First-principles data

Formula, System, Theory, Remark, "Surface energy (mean of both faces, relative to the crystal and free H2O at 0 K) [J/m²]", "Energy change from the bare film (per H2O taken up, negative if favorable) [eV]"
a free-standing (001) film of 6 cation layers cut from antipolar orthorhombic (Pbca) HfO2, "indexed on a 10.0 × 5.2 × 5.0 Å cell, with 5 H2O taken up on each face per 52 Å² cell", r2SCAN+rVV10, this method missed its lab check, -0.18, -1.554